At the PBEsol level, Pt5NiSi3 [Amm2] shows a formation energy from the elements of -0.69 eV/atom. According to LDA, Hf<sub>3</sub>S<sub>3</sub>Se<sub>2</sub>Te [P3m1] has a formation energy from the elements of -1.43 eV/atom.